First-principles data

a mean-field microkinetic model on r²SCAN+rVV10//rev-vdW-DF2 (worse than guessing on published processes) run on non-plasma ALD of iridium on (111)-oriented iridium with H2 dosed after each (MeCp)Ir(CHD) pulse, doses: 10 Pa for 2 s then 100 Pa for 10 s, with 5 s purges, chd: 1,3-cyclohexadiene (remark: this model missed its lab check; the model has no sink for the precursor's carbon, so any that stays limits growth; no sign that the precursor is stable) finished: ALD process window, max. temperature (50–400 °C scanned) = 400 °C
a mean-field microkinetic model on r²SCAN+rVV10//rev-vdW-DF2 (worse than guessing on published processes) run on thermally driven ALD of Ru on Ru(0001) with ruthenium 2,4-pentanedionate, Ru(C5H7O2)3, followed by H2, doses: 10 Pa for 2 s then 100 Pa for 10 s, with 5 s purges, acac: acetylacetonate (remark: this model missed its lab check; the model has no sink for the precursor's carbon, so any that stays limits growth; no sign that the precursor is stable) finished: ALD process window, max. temperature (50–400 °C scanned) = 400 °C
a mean-field microkinetic model on RPBE//rev-vdW-DF2 (worse than guessing on published processes) run on thermal ALD of Rh on Rh(111) from Rh(Me-amd)(CO)2, then HCOOH, doses: 10 Pa for 2 s then 100 Pa for 10 s, with 5 s purges, Me-amd: N,N'-dimethylacetamidinate (remark: this model missed its lab check; the model has no sink for the precursor's carbon, so any that stays limits growth; no sign that the precursor is stable; near this end, growth that counts as self-limited may still rise with the dose) finished: ALD process window, max. temperature (50–400 °C scanned) = 225 °C
a mean-field microkinetic model on RPBE//rev-vdW-DF2 (worse than guessing on published processes) run on thermal atomic layer deposition of Mo on Mo(110) from Mo(C6H6)(CO)3 and N2O, with Mo(C6H6)(CO)3 dosed first, doses: 10 Pa for 2 s then 100 Pa for 10 s, with 5 s purges (remark: this model missed its lab check; the model has no sink for the precursor's carbon, so any that stays limits growth; no sign that the precursor is stable; saturation is unsure, as dense layers rebuild the surface; near this end, growth that counts as self-limited may still rise with the dose) finished: ALD process window, max. temperature (50–400 °C scanned) = 175 °C